Simulation summary

Crystal, Symmetry, Case, Functional, Remark, Result
Hf3Ti3CoSb2, P-62m, on the lattice of Hf3Zr3CoSb2, r2SCAN, -, density of states within about 0.2 eV of the Fermi level 0.818 states/eV per atom; shear modulus (Hill average) 53.85 GPa; Young's modulus (Hill average) 133.2 GPa; elastic constant C11 167.2 GPa; elastic constant C12 70.57 GPa; elastic constant C13 40.16 GPa
NaP3O4Br2, Amm2, -, MACE-MPA-0 (machine-learned potential), -, lowest optical phonon at the zone centre (negative if imaginary) -391.4 cm⁻¹
Ge4SeTe3, Pmc21, +1.5% biaxial strain in the (001) plane, LDA, -, theoretical smallest direct gap 0.411 eV
Sc3Ni2Ag, P4/mmm, -, MACE-MPA-0 (machine-learned potential), without LO-TO splitting, highest zone-center phonon 223 cm⁻¹
bismuth disulfide, No. 12, -, HSE06+D3, -, mean distance from the Bi site to its 3 nearest neighbours 2.722 Å
PtN2O2, No. 166, -, vdW-DF-cx, -, volume 13 Å³ per atom
CuInSb, No. 107, -, LDA+SOC, -, density of states within about 0.2 eV of the Fermi level 0.424 states/eV per atom
Ag6HgGa, P4/mmm, -, PET-MAD-S 1.6 (machine-learned potential), -, lowest optical phonon at the zone centre (negative if imaginary) 61.53 cm⁻¹
A15 Nb3Pt, No. 223, -, optPBE-vdW, -, formation energy -0.4 eV per atom
PbAl2ZrO6, No. 155, -, LAK, -, hole mass (harmonic mean over directions) 1.429 m_e
ZrNiGe4, No. 123, biaxially strained by +2% in the (001) plane, r2SCAN, -, strain normal to the (001) plane -1.864 %
A15 Nb3Ge, Pm-3n, -, optB88-vdW, "doubtful: the average over energy may be far from the value at the Fermi level itself, and can even change the other way", density of states within about 0.2 eV of the Fermi level 1.464 states/eV per atom
C16H24Br4CuN2, C2, -, N12, doubtful: it includes the strain energy of another functional's geometry, formation energy -0.2 eV per atom
InGeSb, No. 160, -, LDA, doubtful: it includes the strain energy of another functional's geometry, formation energy 0.1 eV per atom
Al2Ga2P3As, P3m1, -, PBEsol+D3(BJ), doubtful: it includes the strain energy of another functional's geometry, formation energy -0.4 eV per atom
CaZnSiGeN4, No. 82, "under biaxial strain of +2% in the (001) plane, other dimensions fixed", HSE06, -, mean distance to the nearest neighbour 1.910 Å; shortest distance from Zn to its first shell of neighbours 2.208 Å; longest distance from Zn to its first shell of neighbours 2.208 Å
SrCaMg2Cu4, No. 123, -, PBEsol, -, density of states within about 0.4 eV of the Fermi level 0.429 states/eV per atom
Gd3Fe3AlGa2, No. 38, -, PET-OMat-S (machine-learned potential), -, formation energy -0.2 eV per atom
Al8P5As3, Pm, -, LDA, -, hole mass (harmonic mean over directions) 0.308 m_e
sodium carbodiimide, No. 12, "under biaxial strain of +2% in the (001) plane, other dimensions fixed", PBEsol, -, electron effective mass 0.70 electron masses
CuPN2, I-42d, -1.2% biaxial strain in the (001) plane, HSE06, -, "theoretical smallest direct gap 3.752 eV; median energy of the optical transitions 10.21 eV; energy relative to the unstrained cell 2.647 meV/atom; mean in-plane stress, positive in tension -3.408 GPa"
Sc3ZrRu4, No. 12, -, HSEsol, -, theoretical band gap 0.0 eV
Co4NiAl3, No. 99, under +1.12% shear between [001] and [100], PBEsol+DMFT, -, largest lasting moment of a d shell in the paramagnet 1.162 μB; largest instantaneous moment of a d shell 1.712 μB; mass enhancement of the quasiparticles 2.976
KYFeCl6, P312, -, CAM-B3LYP, -, magnetic moment 0.4 μB per atom